First-principles data

tetragonal ordered W0.75Mo0.25O3 (#107), biaxial ε∥ = -0.75%, (100) plane
functional: GGA-PBE
remark: doubtful: the gap is so narrow that the bands may be inverted
conduction-band effective mass: 0.22 m_e

monoclinic In2CuSn (#12), P = 1 GPa
functional: GGA-PBEsol
unit-cell parameter a: 5.680 Å
lattice constant b: 3.312 Å
lattice constant c: 9.467 Å
ρ: 7.980 g/cc
mean nearest-neighbour (NN) spacing: 2.788 Å
distance from copper to the closest atom in its first coordination shell: 2.668 Å

rhombohedral ordered Cd0.6Zn0.4Se (#160), under biaxial strain of +1.5% in the (11-20) plane, other dimensions fixed
functional: r²SCAN
mean nearest-neighbour (NN) spacing: 2.568 Å
distance from selenium to the closest atom in its first coordination shell: 2.471 Å
distance from selenium to the furthest atom in its first coordination sphere: 2.681 Å

tetragonal ordered Cd0.5Zn0.5Te (#115), +1.6% [001] uniaxial strain, lateral dimensions fixed
functional: GGA-PBE
harmonic mean of the directional hole effective masses: 0.142 m_e
E(ε) − E(0): 1.151 meV per atom
uniaxial normal stress (compression negative): 0.856 GPa

SiGe (Pmma), +3% biaxial strain in the (010) plane
functional: r²SCAN
frequency of the lowest Γ-point optical mode (negative values denote imaginary frequencies): 113.1 cm-1

hexagonal TaSnS2 (#194)
functional: GGA-PBEsol
remark: without LO-TO splitting
highest-frequency Γ mode without LO–TO splitting: 399 cm-1

cubic TiNi2Cu (#225)
functional: EAM (force field)
frequency of the lowest Γ-point optical mode (negative values denote imaginary frequencies): 189.6 cm-1

trigonal PdPtSe2 (#164)
functional: r²SCAN
average volume per atom: 19 Å³/atom

cubic perovskite BaMoO3 (#221)
functional: CHGNet 0.3.0 (machine-learned potential)
B0: 116 GPa

tetragonal SrLaGaO4 (#107)
functional: WC
average volume per atom: 13 Å³/atom

tetragonal Cs3Rb2Br2I3 (#139)
functional: GGA-PBEsol
average volume per atom: 50 Å³/atom

NiSi2 (I4/mcm), +2.4% biaxial strain in the (001) plane
functional: GFN1-xTB (tight binding)
E(ε) − E(0): 5.683 meV per atom
average in-plane stress (σxx + σyy)/2 (tensile > 0): 2.716 GPa

C15 ScAl2 (Fd-3m)
functional: PET-OMat-S (machine-learned potential)
B0: 88 GPa

orthorhombic BaCl2 (#62), biaxial ε∥ = -2.4%, (001) plane
functional: HSE06@PBE
calculated E_gap: 6.1 eV

cubic RuFeCoSi (#216)
functional: WC
calculated E_gap: 0.0 eV

Ge2SeTe (Cm), +0.75% uniaxial strain along [010]
functional: r²SCAN
distance from tellurium to the furthest atom in its first coordination sphere: 3.412 Å
mean lateral strain ε_lat: -0.311 %

Ti4C3Si MAX phase
functional: PET-MAD-S 1.6 (machine-learned potential)
remark: without LO-TO splitting
highest-frequency Γ mode without LO–TO splitting: 668 cm-1

Ru3Co (P-6m2)
functional: GGA-PBE
net magnetic moment μ: 0.3 μ_B/atom

orthorhombic RuPtS4 (#65)
functional: GGA-PBEsol
unit-cell parameter a: 7.506 Å
lattice constant b: 7.556 Å
lattice constant c: 3.711 Å
ρ: 6.697 g/cc
mean nearest-neighbour (NN) spacing: 2.318 Å

zinc-blende AlP, biaxial ε∥ = +0.8%, (001) plane
functional: PBEsol+D3(BJ)
frequency of the lowest Γ-point optical mode (negative values denote imaginary frequencies): 440.7 cm-1

NbS2, atomically thin sheet, lattice fixed to that of NbSe2
functional: r²SCAN
WF: 6.3 eV

cubic ReO3 (#221)
functional: r²SCAN
remark: doubtful
mean density of states in a window of roughly ±0.2 eV centred on EF: 0.217 states/eV per atom

cubic Nb2Cd3Sb4 (#215)
functional: MS2
mean density of states in a window of roughly ±0.2 eV centred on EF: 0.765 states/eV per atom

trigonal Au2In6Sn (#164), P-3m1 ordered phase, 33% dissimilar pairs
functional: GGA-PBE
remark: doubtful
mean density of states in a window of roughly ±0.4 eV centred on EF: 0.334 states/eV per atom